{"formula": "PdMg2La", "sg": "Cmcm, #63", "xc": "r2SCAN meta-GGA", "resistivity times mean free path along worst axis [×10⁻¹⁶ Ω m²]": 44.3}